DFT results

When Si substituting for C in ZnC (P-3m1) (1 in 18) is calculated with r²SCAN+D3(BJ), the density of electronic states g(E) within roughly 0.4 eV on either side of the Fermi level is 0.157 states/eV per atom.

We ran DFT (r2SCAN) on the (10-10) face of zirconium platinum silicide (ZrPtSi) (#189) (slab thickness = 9.5 Å) and found that its workfunction is 4.46 eV.

When Pt substituting for Au in Sr2Au2Bi (P4/mbm) (1 in 12) is calculated with r²SCAN-L (remark: doubtful: it includes the strain energy of another functional's geometry), the substitutional energy is -0.11 eV.

We ran DFT (r2SCAN) on La_i⁰ in SrLa3Al8 intermetallic (#8) (calculated in a cell of 36 atoms) and found that its maximum displacement of a host atom from its unrelaxed position is 0.790 Å.

When TaIr2 (I41/amd) is calculated with OFR2, the calculated bandgap is 0.00 eV.

We ran DFT-PBEsol on the (010) face of ordered Hf0.2Ti0.8N (#71) (slab thickness = 4.3 Å) and found that its density of electronic states g(E) within roughly 0.2 eV on either side of the Fermi level is 0.580 states/eV per atom.

When HfZrIr2W2 (Imm2) is calculated with hybrid DFT (HSE06), the transverse elastic wave velocity in the polycrystal is 2.537 km s⁻¹ and the elastic Debye temperature θD is 326.7 K.

We ran hybrid DFT (HSE06) on the (100) face of Zr2ZnIn intermetallic (#139) (slab thickness = 6.5 Å) and found that its calculated bandgap is 0.00 eV.

When Mg_i⁰ in Mg4Pd5Bi4 intermetallic (#160) (calculated in a cell of 52 atoms) is calculated with OFR2, the density of electronic states g(E) within roughly 0.4 eV on either side of the Fermi level is 0.341 states/eV per atom.

When RaMgPH (P3m1) is calculated with hybrid DFT (HSE06), the cell volume per atom is 22.6 Å³ per atom.

We ran hybrid DFT (HSE06) on the (110) face of WPd4Au intermetallic (#47) (slab thickness = 6.8 Å) and found that its calculated bandgap is 0.00 eV.

When the (10-10) face of Ga6P5As (#157) (slab thickness = 17.4 Å) is calculated with hybrid DFT (HSE06), the mean nearest-neighbour distance is 2.352 Å, the slab thickness between the outermost nuclei is 15.88 Å and the minimum interatomic distance is 2.294 Å.

We ran DFT (r2SCAN) on the (10-10) face of wurtzite boron monophosphide (slab thickness = 11.0 Å) and found that its surface energy per unit area is 1.60 J m-2.

We ran DFT-PBEsol on Sn_In (site 1 of 3) in indium gallium antimonide (In6GaSb7) (#12) (1-in-18 replacement) and found that its substitutional energy is -0.08 eV.

We ran DFT-PBEsol on SrMnSi (P4/nmm) and found that its lowest ω_opt(Γ) (< 0 if imaginary) is 88.61 1/cm.

We ran DFT-PBEsol on the (001) surface of RbSb (P212121) (6.4 Å film) and found that its ionization potential (IP) is 2.34 eV.